Simulation summary

With hybrid DFT (HSE06), we obtain for SnTaO3 (C2) (-0.8% biaxial strain in the (100) plane) a theoretical band gap of 0.2 eV.

With DFT (r2SCAN), we obtain for MnPtNiGa (F-43m, #216) (P = 4 GPa) a theoretical band gap of 0.0 eV.

With DD-RSH-CAM, we obtain for MoH3F3 (R3m, #160) (P = 12 GPa) a theoretical band gap of 5.8 eV.

With HSE06+D3(BJ), we obtain for C2ZnN2Se2 (P21/c) a theoretical band gap of 3.5 eV.

With HSE06+D3(BJ), we obtain for Na2La2SbCl5 (I4/mmm, #139) (P = 0.5 GPa) a theoretical band gap of 0.4 eV.

With PBEsol+DMFT, we obtain for Mn2PtIn (F-43m, #216) (in the Mn2CoIn lattice) a theoretical band gap of 0.0 eV.

Calculations on InSeBr (P3m1, #156) with OFR2 yield a theoretical band gap of 1.8 eV.

Calculations on CH4N2S (P21/c, #14) with HSE06+D3 yield a theoretical band gap of 5.6 eV.

Calculations on Mg2SnCdSe4 (C2/m, #12) with hybrid DFT (HSE06) yield a theoretical band gap of 0.8 eV.

With TASK, we obtain for Hf3Te2 (I4/mmm, #139) (+2.4% biaxial strain in (001), no Poisson relaxation) a theoretical band gap of 0.0 eV.

With HSE12+SOC, we obtain for PtInGa (P4/nmm, #129) a theoretical band gap of 0.0 eV.

Calculations on Ta2MoSe4Te2 (P3m1) (+1.5% biaxial strain in the (0001) plane) with optB88-vdW yield a theoretical band gap of 0.0 eV.

With hybrid DFT (HSE06), we obtain for Bi4SeTe5 (Imm2, #44) a theoretical band gap of 0.0 eV.

With hybrid DFT (HSE06), we obtain for AlTa2W5 (Pm, #6) a theoretical band gap of 0.0 eV.

Calculations on Cu4I3Cl (P-43m, #215) (under biaxial strain of -1% in the (001) plane) with DFT (LDA) yield a theoretical band gap of 0.8 eV.

With hybrid DFT (HSE06), we obtain for HgMg2Zn2SeTe4 (Cm, #8) (under biaxial strain of +2% in the (010) plane) a theoretical band gap of 1.0 eV.

With hybrid DFT (HSE06), we obtain for 4H-ZnS (initial structure: P63mc) a theoretical band gap of 3.4 eV. In experiments on it, the band gap is 3.85 eV (4H).

With hybrid DFT (HSE06), we obtain for PtS (P42/m) (-1% biaxial strain in the (100) plane) a theoretical band gap of 1.2 eV. When unstrained PtS (tetragonal, B17, P42/mmc) is measured, the optical gap is 0.8 eV (polycrystal).

With r²SCAN+D3(BJ), we obtain for Ga5Al3TeSe7 (P3m1, #156) (under biaxial strain of -0.75% in the (0001) plane) a theoretical band gap of 0.7 eV.

Calculations on In3GaTeSe3 (Cm) with r²SCAN+D3(BJ) yield a theoretical band gap of 0.3 eV.

Calculations on TlNiInF6 (P312, #149) with hybrid DFT (HSE06) (remark: doubtful: the k-points may have missed a band edge, or a crossing of bands) yield a theoretical band gap of 5.2 eV.

With r²SCANh, we obtain for Ca3Al2S5Se (R3) a theoretical band gap of 3.2 eV.

With hybrid DFT (HSE06), we obtain for HgCd4Se2Te3 (R3m, #160) (in the HgZn4Se2Te3 lattice) a theoretical band gap of 1.1 eV.

Calculations on Be4FePb (F-43m, #216) with DFT (LDA) yield a theoretical band gap of 0.0 eV.